DFT results

Crystal & Space group & System & Functional & Computed E_gap [eV] \\
\hline
CdPb3S4 & Pm-3m & - & SCAN+rVV10 & 0.0 \\
ordered CsCuCdSe1.5S0.5 & Cm & - & DSH & 3.7 \\
In2Ir2O7 & Fd-3m & - & PBEsol+SOC & 0.0 \\
ZrSnSSe3 & Pmn21 & freestanding sheet, 2-layer-thick film & HSE06+D3(BJ) & 0.5 \\
ordered In0.5Al1.5NP & P3m1 & (11-20) facet, 7.0 Å thick & DFT-HSE06 & 1.7 \\
IrPt & P4/nmm & - & DFT-PBEsol & 0.0 \\
SrPtO3 & R-3 & (11-20) facet, 11.1 Å thick & DFT-HSE06 & 2.2 \\
SrPtIn & Pnma & (010) facet, 9.1 Å thick & DFT-HSE06 & 0.0 \\
FeNi3P2 & C2/c & - & HSE12s & 0.0 \\
MgLaPd2Al & P4/nmm & - & MVS & 0.0 \\
LuPtP & P-6m2 & (11-20) facet, 8.1 Å thick & DFT-r2SCAN & 0.0 \\
TlFeBr3 & Pnma & (010) surface, 7.6 Å film & DFT-HSE06 & 2.9 \\
ordered Ga0.5Al0.5As0.75Sb0.25 & Cmm2 & - & SCAN & 0.7 \\
V8Mo4Cr & C2/m & - & WC & 0.0 \\
BaZrN2 & - & (100) film, about 10 Å thick, with Sr for the outermost Ba & DFT-PBEsol & 1.2 \\
La4InTe3 & I4/mmm & (100) surface, 6.4 Å film & HSE12 & 0.0 \\